Calculated properties

crystal  case  theory  remark  result
Si–Ge bond cleavage in SiH2(GeH3)-GeH3 (a cluster model of SiGe) by F⁻ in aqueous solution  2 additional explicit H₂O, etchant at 1 mol L⁻¹, associative reaction path  ωB97M-V/SMD//B3LYP-D4  this method missed its lab check; no saddle was found, so a constrained structure stands in for it  electronic energy of the second transition state relative to the separated reactants (Si-Ge breaks) 5.7 kJ/mol
aqueous reaction TiF3-OSi(OH)3 + F⁻ (Ti–O cleavage, Ti silicate cluster model)  3 additional explicit water molecules, 1 M etchant, pathway in which the metal first binds the incoming group  ωB97M-V/SMD//B3LYP-D4  this method missed its lab check; the vibrations don't confirm a saddle; includes the metal's uptake of water; the metal may hold too few waters; forms with a further bridge, which can be much lower, were left out  electronic energy of the second transition state relative to the separated reactants (Ti-O breaks) -117.6 kJ/mol
Si–Ge bond cleavage in SiH(GeH3)2-GeH3 (SiGe cluster model) by HF2⁻ and NH4⁺ in aqueous solution  3 more waters included explicitly, 1 mol dm⁻³ etchant with its components already associated, proceeds associatively  ωB97M-V/SMD//B3LYP-D4  this method missed its lab check; no saddle was found, so a constrained structure stands in for it  electronic energy of the second transition state relative to the separated reactants (Si-Ge breaks and H transfer) 43.2 kJ/mol